Q: What does CCSD(T)//PBE0-D3(BJ) give for the gas-phase reaction Ti(C6H6)2 → Ti(C6H6) + C6H6 (remark: not checked against measurements; the program warned about an electronic state; a ground state's spin is unsure)?
A: The reaction enthalpy at 298 K is 355.3 kJ/mol.